Simulation summary

r2SCAN+D3(BJ) gives Br2 H6 S1 Se1 in R3m (biaxially strained by -0.5% in the (0001) plane) (remark: doubtful: it relaxed to a cell whose proportions differ from the given one's by over 8%) an electron effective mass of 0.55 m_e.
r2SCAN+rVV10 predicts that Au3 Co1 Ni4 in Cmmm has a magnetization M of 0.58 μB per atom.
r2SCAN meta-GGA predicts that As1 Cu3 S3 Se1 in Cm has an a-axis length of 7.571 angstrom, a b-axis length of 7.508 angstrom, a unit-cell parameter c of 6.506 angstrom, a ρ of 4.845 g/cm³ and a mean nearest-neighbour (NN) spacing of 2.284 angstrom.
LDA (VWN) predicts that Co1 Ga1 Ru1 Ta1 in F-43m (biaxially strained by -2% in the (111) plane) has a calculated bandgap of 0.00 eV.
r2SCAN+rVV10 gives CdGeMg2O4 in Pmm2 a ρ of 4.657 g/cm³, a mean nearest-neighbour (NN) spacing of 2.023 angstrom, an a-axis length of 5.456 angstrom, a b-axis length of 5.470 angstrom, a unit-cell parameter c of 3.557 angstrom and an average distance from the Ge site to its 4 nearest neighbors of 2.035 angstrom.
PET-MAD-S 1.6 (machine-learned potential) gives SrLaAgZn in Cm a bulk modulus B of 37 GPa.
MACE-MPA-0 (machine-learned potential) gives Cr5 Ru3 in Cmmm (remark: without LO-TO splitting) a maximum zone-center phonon frequency (no LO-TO splitting) of 226 cm-1.
DFT-LDA predicts that Br2 I4 Nb1 Rb2 in C2/m (+1.5% uniaxial deformation along [100]) has an average DOS within approximately ±0.2 eV of the Fermi level of 1.091 states/eV per atom.
PBEsol+DMFT predicts that CrMnPt6 in P4/mmm has a maximum long-time d-shell magnetic moment in the paramagnetic phase of 3.977 Bohr magnetons and a largest unscreened (instantaneous) d-shell local moment of 4.080 Bohr magnetons.
DFT-LDA gives Ca2 Ir1 O4 in Cmce (under 8 GPa pressure) an average DOS within approximately ±0.4 eV of the Fermi level of 0.465 states/eV per atom.
HSE06 hybrid DFT gives RhGa2Al6 in P-62m a calculated bandgap of 0.00 eV.
MACE-MPA-0 (machine-learned potential) gives TiNi3SiGe in P-6m2 an atomic volume of 12.6 Å³/atom.
r2SCAN meta-GGA predicts that Au8 In2 Pb1 Sb4 Sn1 in Cmmm has an a-axis length of 8.065 angstrom, a b-axis length of 11.41 angstrom, a unit-cell parameter c of 8.135 angstrom, a ρ of 11.62 g/cm³ and a mean nearest-neighbour (NN) spacing of 2.824 angstrom.
HSE06 hybrid DFT gives O4 Se1 Te1 in Ima2 (biaxially strained by -3% in the (100) plane) a calculated bandgap of 3.94 eV.
TM gives SrPt2O6 in P-31m an average DOS within approximately ±0.2 eV of the Fermi level of 1.060 states/eV per atom.
MACE-MPA-0 (machine-learned potential) gives Ta5MoCo4 in P4/mmm a second-order elastic constant C44 of 42.48 GPa, a Voigt-Reuss-Hill Poisson ratio ν_VRH of 0.387, a longitudinal sound speed in the polycrystalline material of 4.436 km s⁻¹, an aggregate shear-wave velocity VS of 1.903 km s⁻¹ and a θD from the mean sound velocity of 261.1 K.
r2SCAN meta-GGA predicts that Bi1 O6 Pb3 in R-3 has an average DOS within approximately ±0.2 eV of the Fermi level of 0.112 states/eV per atom.
DFT (PBEsol) gives Hg6TeSe5 in P1 a calculated bandgap of 0.45 eV.
DFT (PBEsol) gives Zr4Co3NiSi4 in I-42m (+1% biaxial strain in the (001) plane) (remark: doubtful: the smearing may have much effect on the result) a magnetization M of 0.21 μB per atom.
SevenNet-0 (machine-learned potential) gives Pd4 Ru1 Ta1 in F-43m an E_f of 0.07 eV atom⁻¹.
OFR2 gives Bi1 Cu3 Se4 in C2/m an average DOS within approximately ±0.2 eV of the Fermi level of 0.409 states/eV per atom.
DFT (PBEsol) predicts that LaBiS in P4/nmm (-1.6% biaxial strain in the (001) plane) (remark: doubtful: the k-mesh, or the interpolation on it, may be too coarse) has an average DOS within approximately ±0.2 eV of the Fermi level of 0.119 states/eV per atom.
RS-DDH gives Cs2Hg2Br2I3Cl in Pm (-0.8% uniaxial strain along [001]) a calculated bandgap of 4.03 eV.
GW (G0W0@PBEsol) gives TiIr2Al in Fm-3m a calculated bandgap of 0.00 eV.
DFT (PBEsol) predicts that Mg2SiGeO6 in P1 (remark: doubtful: it relaxed to a cell whose proportions differ from the given one's by over 8%) has an electron effective mass of 0.38 m_e.
DFT (PBEsol) predicts that K4 Ni1 P2 in R-3m (remark: not the ground state) has an atomic volume of 32.0 Å³/atom.
DFT-LDA predicts that Cu2 Ga2 Hf1 Zr1 in P-6m2 has an atomic volume of 15.5 Å³/atom.
r2SCAN meta-GGA predicts that Cd7 Se5 Te2 in R3m has a harmonic average of the effective mass of holes over crystal directions of 0.320 m_e.
DFT (PBEsol) predicts that Ga2S3 in Cm (+1.6% uniaxial strain along [001]) has an electron effective mass of 0.30 m_e.
optB88-vdW predicts that Cu7 Nb6 in R-3m (in the unit cell of Nb6Pt7) has an average DOS within approximately ±0.4 eV of the Fermi level of 1.123 states/eV per atom, a spin polarisation near the Fermi level of -5.65 % and a maximum spin magnetic moment on a single atom of 0.416 Bohr magnetons.
SCAN predicts that Ba1 Sr1 Te2 in P4/mmm has an E_f of -1.98 eV atom⁻¹.
r2SCAN meta-GGA predicts that Hf1 O8 Ti3 in Immm (+0.8% uniaxial deformation along [100]) has a harmonic average of the effective mass of holes over crystal directions of 2.135 m_e, an energy relative to the unstrained structure of 0.864 meV atom⁻¹ and a uniaxial normal stress (compression negative) of 3.149 GPa.